The V_O defect in foordite (SnNb2O6) (8f site, fractional coordinates 0.07, 0.08, 0.59) was studied in r2SCAN with HSE06 band edges (remark: further charges may be stable), where its transition level below conduction band (+2/0) equals 0.66 eV.

The H_i defect in CaTi2O5 (Pbam) was studied in DD-RSH-CAM, where its transition level below conduction band (+1/0) equals 0.83 eV.

The P_Nb defect in B-Nb2O5 (C2/c) was studied in r2SCAN with HSE06 band edges, where its transition level below conduction band (0/-2) equals 0.24 eV.